Simulation summary

| Crystal | Space group | Method | Band gap shift due to zero-point motion in a fixed cell, with phonons from r2SCAN [meV] | Electron–phonon band gap shift at room temperature from r2SCAN phonons, excluding thermal expansion [meV] |
|---|---|---|---|---|
| Zn3BeTe4 | P-43m | r2SCAN's harmonic phonons | -54 | -132 |
| Zn2CaP2 | P-3m1 | r2SCAN's harmonic phonons | -56 | -91 |